Calculations on an O atom (neighbours Ga at 1.85 Å (which has 4 O), Ga at 1.86 Å (4 O), Zn at 1.95 Å (3 O); 4.87 Å from the defect) at an O vacancy holding one H (charge 0; as H on metal; the missing O was bonded to 1 In and 3 Zn; nearest metals Zn at 1.8 Å, Zn at 1.9 Å, In at 2.1 Å, Zn at 2.3 Å and Zn at 3.4 Å) in a-InGaZnO4 (low density, 4.75 g/cc) with r2SCAN meta-GGA (remark: a learned potential made the glass; this form is never the stable one in HSE06) yield a s contribution to the local spin moment in the PAW sphere of 0.007 electrons and a p component of the local spin magnetization in the PAW sphere of 0.046 electrons.